Computed values

According to HSEsol, In2PAs [P-6m2] has a DOS near EF (about ±0.2 eV) of 0.275 states/eV per atom and an average electron speed at the Fermi level of 8.663 10⁵ m/s.